Calculated properties

crystal; symmetry; case; theory; result; expt.
ZnSnSb2; R32; -; r²SCAN; "shear modulus 14 GPa; modulus of elasticity 38 GPa"; -
Sc6CoTe2; P-62m; -; LDA; magnetic moment per atom 0.00 μB/atom; -
K4GeTe4; P-43n; (211) surface; r2SCAN+rVV10; E_surf 0.32 J/m2; -
MnGe5Te6Se; R3m; -; r²SCAN; "ρ 5.91 g cm⁻³; energy relative to the most stable decomposition products 48 meV atom⁻¹; cohesive energy Ec 3.13 eV/atom; DOS(EF) 0.25 per eV per atom"; -
Na4PtIn; P63/mmc; -; r2SCAN, for the best-conducting or the mean polarisation; lowest plasmon energy ħω_p (highest-conductivity or averaged polarization) 6.66 eV; -
PrOs2Si2; I4/mmm; -; r2SCAN, with independent particles; "k (film, λ = 193 nm) 2.11; film RI at 193 nm 2.33; thickness needed to block 193 nm light to OD 3 49 nm"; -
Mg8Ti3TaCO7N4; P3m1; -; r²SCAN; "width of the spectral range with hyperbolic behavior 0.39 eV; C* (CIE L*C*h) 8; lightness L* 39; a* -1; α_sol (flat surface) 60 %; light transmittance τv of a layer of thickness 200 nm under daylight illumination 6 %"; -
Rb2InAlSn4; P21; -; HSE06; calculated Eg^dir 1.03 eV; -
Ba2Bi2TiNb2O12; Fmm2; -; MPB, on r2SCAN with the gap of HSE06; minimum pitch between two waveguides at 450 nm 593 nm; -
BeCdSi2P4; I-4; -; DD-r2SCANH with spin-orbit coupling; offset of the lowest direct gap above the band gap computed with DD-r²SCANH 0.04 eV; -
SnP; R3m; carriers: holes; HSE06 with spin-orbit coupling where it matters, averaged at 300 K, over all directions; direction-averaged hole mass from HSE06 0.22 m₀; -
InSiSe3; C2/m; -; HSE06; calculated Eg 2.56 eV; -
La4TiV4O15; C2/c; -; r²SCAN; ΔEf -3.27 eV/atom; -
RbSbS2; C2/c; (110) surface plane; r2SCAN+rVV10; E_surf 0.23 J/m2; -
BeI2; Ibam; -; an optimally tuned hybrid (PBE-based, with a spin-orbit correction); min. direct gap minus Eg (optimally tuned hybrid DFT) 0.08 eV; -
USi3; Pm-3m; -; r²SCAN; "ρ 8.20 g cm⁻³; energy relative to the most stable decomposition products 13 meV atom⁻¹; DOS(EF) 0.46 per eV per atom"; density = 8.12 g/cm³ (X-ray)